Formula & Symmetry & Theory & Remark & Heat of formation [eV per atom] \\
\hline
Ag5Al4In2LiSe12 & I-4, No. 82 & HSE06 hybrid DFT & - & -0.77 \\
MgMn3STe3 & Amm2, No. 38 & DFT (PBEsol) & not the ground state & -0.19 \\
Ge3N8Si2Sn & R-3m, No. 166 & r2SCAN meta-GGA & doubtful: two programs disagree under PBEsol & -0.24 \\
ordered Cd0.5Zn0.5Te & I-42d, No. 122 & TM & - & -0.34 \\
Ga2In2PSb3 & P3m1, No. 156 & r2SCAN meta-GGA & - & -0.17 \\
CsBa2F5 & I4/mmm & r2SCAN meta-GGA & - & -3.70 \\
CdSnSeTe & R-3m & PET-OMat-S (machine-learned potential) & - & -0.36 \\
Al2As3Ga2P & Pmm2, No. 25 & HSE06 hybrid DFT & - & -0.56 \\
CuZnHgBS4 & I-4 & r2SCAN meta-GGA & - & -0.53 \\
WNi & Cmcm & DFT-LDA & - & -0.03 \\
HfZr2VN4 (hafnium zirconium vanadium nitride) & P3m1, No. 156 & N12 & - & -1.36 \\
CIn4N2O & I-42m, No. 121 & PBEsol+D3(BJ) & doubtful: it includes the strain energy of another functional's geometry & -0.10 \\